| Crystal | Functional | Remark | Result | measured |
|---|---|---|---|---|
| Ag/Si(111) Schottky contact | r2SCAN with HSE06 band edges | - | electron barrier 0.67 eV; hole barrier 0.45 eV | Ag on Si: Schottky barrier for electrons = 0.78 eV (300 K, typical value, clean interface, zero field), Schottky barrier for holes = 0.54 eV (300 K) |
| W(110) coating on LiYF4(112) | r2SCAN+rVV10 with HSE06 band edges | - | electron barrier 3.83 eV | - |
| Ir/InAlAs2(001) Schottky contact | r2SCAN with HSE06 band edges | this method failed a lab check: a barrier's change between two contacts on one III–V crystal; this method failed a lab check: a barrier's change between two nitrides or other such compounds on Si or Ge | electron barrier 0.34 eV; hole barrier 1.02 eV | - |
| Sb(0001) coating on AlN(10−10) | r2SCAN+rVV10 with HSE06 band edges | - | electron barrier 3.20 eV | - |